Calculated properties

Ir(111) carrying 0.25 ML fcc-site O in a (2×2) overlayer, with 7.9 F atoms per nm² adsorbed, surface unit cell of 1.02 nm² by r2SCAN+rVV10 (remark: a rebuilt layer, which a real surface needn't reach; from a provisional projection) => mean ICOHP of the intact back bonds to Ir before the modification (surface Ir bonded to 1 F of the added atoms) -1.44 eV, mean ICOHP of the intact back bonds to Ir after the modification (surface Ir bonded to 1 F of the added atoms) -1.46 eV